Within a mean-field microkinetic model on rev-vdW-DF2 (worse than guessing on published processes), thermal ALD of ZrSi2 on Si-terminated ZrSi2(021) (axes c < a < b) from ZrI4, then SiH4 (doses: 10 Pa for 2 s then 100 Pa for 10 s, with 5 s purges) (remark: this model missed its lab check; some by-products' volatility is assumed; no growth of ZrSi2; that may be false, as this functional puts deposition too far uphill) is found to have a net Si loading per cycle at T = 100 °C of 0.00 atoms/nm², a net Zr loading per cycle at T = 100 °C of 0.00 atoms/nm², a net Si loading per cycle at T = 200 °C of 0.00 atoms/nm² and a net Zr loading per cycle at T = 200 °C of 0.00 atoms/nm². thermal ALD of TiSi2 on Si/Ti-terminated C54-TiSi2(131) (axes a < b < c) from Ti(CH3)2Cp2, then SiH4, then H2 (doses: 10 Pa for 2 s then 100 Pa for 10 s then 100 Pa for 10 s, with 5 s purges) was studied in a mean-field microkinetic model on rev-vdW-DF2 (worse than guessing on published processes) (remark: this model missed its lab check; the model has no sink for the precursor's carbon, so any that stays limits growth; saturation is unsure, as dense layers rebuild the surface; self-limited growth, with solid SiC favoured), where its net Si loading per cycle at T = 400 °C equals 2.2 atoms/nm² and its net Ti loading per cycle at T = 400 °C equals 1.1 atoms/nm².